DFT results

With r²SCAN, of the electrons alone, at long wavelengths, we obtain for monoclinic Mg6V4O13(AsO4)2 [#12] a n of 1.902 and a birefringence Δn of 0.135. Calculations on SnSe [Ama2] with r²SCAN yield a net spin moment of 0.0 μ_B/atom. With r²SCAN, we obtain for tetragonal YIr2Ge2 [#139] a cell volume per atom of 18 Å^3/atom. With r²SCAN, we obtain for hexagonal CuIn [#191] a logarithmic average phonon frequency ω_log in r2SCAN of 11.2 meV and a twice the first moment of the Eliashberg function α²F(ω) in r2SCAN of 62 meV². With r²SCAN, we obtain for tetragonal Li2SnGeS4 [#121] a net spin moment of 0.0 μ_B/atom. Calculations on orthorhombic SrHF [#62] with the Bethe-Salpeter equation (on r²SCAN's bands) yield a lowest singlet exciton binding energy from the Bethe–Salpeter equation of 1.226 eV, an energy of the first bright exciton relative to the lowest singlet exciton of 63 meV, an energy of the first non-dark singlet exciton relative to the lowest singlet of 63 meV, a total oscillator strength of the lowest bright exciton of 6.49 per nm³, an oscillator strength of the first bright exciton along its strongest polarization direction of 19.5 per nm³ and a singlet–triplet exchange splitting of the lowest exciton of 552.1 meV. Calculations on monoclinic RbH2IBr2 [#8] with r²SCAN yield a ΔEf of -0.8 eV atom⁻¹. With r²SCAN, we obtain for cubic perovskite LiBaF3 an ε_elec from r2SCAN of 2.50. With r²SCAN, we obtain for Ca3In10Sb2Te [P4/mmm] a theoretical density of 6.02 g/cm³, an atomization energy per atom of 2.82 eV atom⁻¹ and a total density of states (TDOS) at EF of 0.47 per eV per atom. Calculations on tetragonal Hf2TaSi2 [#127] with GGA-PBEsol yield a theoretical density of 11.74 g/cm³ and a total density of states (TDOS) at EF of 0.35 per eV per atom. With r²SCAN+rVV10, we obtain for RaCuSF [P4/nmm] a computed smallest direct band-gap energy Eg,dir of 1.78 eV. Calculations on trigonal YIr2P2 [#164] with r²SCAN yield a ΔEf of -1.1 eV atom⁻¹.